{"compound": "CuRb2AsCl6", "space_group": "Fm-3m, No. 225", "method": "r²SCAN+rVV10", "mean atomic volume [Å³/atom]": 24.5}